crystal & case & functional & remark & ¹⁷O C_Q [MHz] & EFG asymmetry parameter η \\
\hline
amorphous In-Ga-Zn oxide (In:Ga:Zn = 3:1:1) & O atom (bonded to 2 In, 1 Ga and 1 Zn; to 1 In, 1 Ga and 1 Zn without the defect; 2.96 Å from the defect) at an O vacancy holding two H (charge +2; as one H on metal and a hydroxyl; the missing O was bonded to 4 In; nearest metals In at 2.1 Å, In at 2.5 Å, In at 2.6 Å, In at 3.1 Å and In at 3.7 Å) & DFT (r2SCAN) & such values missed their lab check; a learned potential made the glass; the sign means little, as η is near 1 & -2.63 & 0.93 \\